Simulation summary

YFe2C2 [Fddd] by r²SCAN -> formation energy -0.12 eV per atom
tantalum nickel hydride (Ta2NiH3) [Cc, No. 9], compare: mixture by PBEsol against the same mixture relaxed again -> PBEsol decomposition energy ΔE_decomp (compound minus competing-phase mixture) 5 meV/atom